First-principles data

| compound | space group | system | functional | remark | formation energy E_f [eV] |
|---|---|---|---|---|---|
| Al6P2As3Sb | P3m1 | neutral antisite phosphorus on the antimony sublattice, 48-atom supercell, elemental reference states | DFT (PBEsol) | - | -1.22 |
| Hf2ZrTaFe8 | P3m1 | neutral vacancy on the hafnium sublattice (next to 12 Fe, 3 Hf and 1 Ta), 36-atom supercell, elemental reference states | DFT (PBEsol) | - | 3.16 |
| Fe7Pt | Im-3m | neutral vacancy on the iron sublattice (next to 6 Fe and 2 Pt), in the platinum-rich limit, using a cell of 32 atoms | r2SCAN+rVV10 | doubtful: it includes the strain energy of another functional's geometry | 2.03 |
| Pb6Sn2Se3Te5 | Amm2 | neutral Te vacancy (site 4 of 4), 32-atom cell, from the pure elements | optB88-vdW | doubtful: it includes the strain energy of another functional's geometry | 2.04 |
| ZrTaV4 | F-43m | neutral V-on-Ta antisite, 24-atom cell, from the pure elements | optB88-vdW | doubtful: it includes the strain energy of another functional's geometry | 0.72 |
| Sn3Ge7Si2 | Cm | neutral vacancy on the germanium sublattice (site 2 of 7), 36-atom supercell, elemental reference states | hybrid DFT (HSE06) | doubtful: it includes the strain energy of another functional's geometry | 2.13 |
| GaAl2P2Sb | Cm | neutral antisite phosphorus on the antimony sublattice, 54-atom supercell, elemental reference states | DFT (r2SCAN) | - | -0.82 |
| Zr4C3Si | P63/mmc | neutral Si vacancy, 64-atom cell, from the pure elements | r2SCAN+D3(BJ)-ATM | doubtful | 2.00 |
| Zr3Se4Te2 | - | neutral vacancy on the selenium sublattice (site 1 of 2) in a sheet, 27-atom supercell, elemental reference states | DFT (PBEsol) | - | 2.80 |
| Fe5Ni6Si | C2/m | neutral vacancy on the nickel sublattice (next to 6 Fe, 4 Ni and 2 Si), 24-atom supercell, elemental reference states | DFT (PBEsol) | - | 1.96 |
| Ti3Nb2Al2C3 | R-3m | neutral nitrogen in an interstitial position, 40-atom supercell, elemental reference states | r2SCAN+D3(BJ) | - | -0.54 |
| TiAl7 | Fm-3m | neutral vacancy on the titanium sublattice, in the titanium-rich limit, using a cell of 32 atoms | hybrid DFT (HSE06) | doubtful: it includes the strain energy of another functional's geometry | 1.16 |
| WV3Se8 | - | neutral vacancy on the selenium sublattice (site 3 of 4) in a sheet, 36-atom supercell, elemental reference states | MACE-MPA-0 (machine-learned potential) | - | 2.02 |
| Cd3Zn2S4Te | Imm2 | neutral vacancy on the zinc sublattice (next to 2 S and 2 Te), 30-atom supercell, elemental reference states | PET-OMAD-S (machine-learned potential) | - | 2.20 |
| Mg2SiTe4 | I-42m | neutral Mg vacancy, 56-atom cell, from the pure elements | DFT (PBEsol) | - | 3.30 |
| In2Ga2AlN5 | Cm | neutral O interstitial, 30-atom cell, from the pure elements | MACE-MPA-0 (machine-learned potential) | - | 0.33 |
| NaCl-type CeO | - | neutral hydrogen in an interstitial position, in the cerium-rich limit, using a cell of 32 atoms | r2SCAN+D3(BJ)+SOC | doubtful: it includes the strain energy of another functional's geometry | 0.36 |
| Cd4Se3Te | P-4m2 | neutral vacancy on the tellurium sublattice, 32-atom supercell, elemental reference states | hybrid DFT (HSE06) | - | 2.95 |
| TaRuCo2 | I4/mmm | neutral vacancy on the tantalum sublattice, 32-atom supercell, elemental reference states | vdW-DF-cx | doubtful: it includes the strain energy of another functional's geometry | 4.49 |
| Ti2Nb3CN4 | P-6m2 | neutral Nb vacancy (site 2 of 2), 40-atom cell, from the pure elements | rev-vdW-DF2 | doubtful: it includes the strain energy of another functional's geometry | 3.82 |
| CsLiCu2Br4 | I222 | neutral vacancy on the copper sublattice, 32-atom supercell, elemental reference states | DFT (r2SCAN) | - | 0.10 |
| NbPd6Zn | P4/mmm | neutral vacancy on the niobium sublattice, 32-atom supercell, elemental reference states | DFT (PBEsol) | - | 3.92 |
| Ti4AuGaC2 | P-6m2 | neutral vacancy on the titanium sublattice (site 2 of 2), 32-atom supercell, elemental reference states | DFT-LDA | doubtful: it includes the strain energy of another functional's geometry | 4.82 |
| Ti2AlC | R3m | neutral vacancy on the aluminum sublattice, 64-atom supercell, elemental reference states | PET-OMAD-S (machine-learned potential) | - | 2.29 |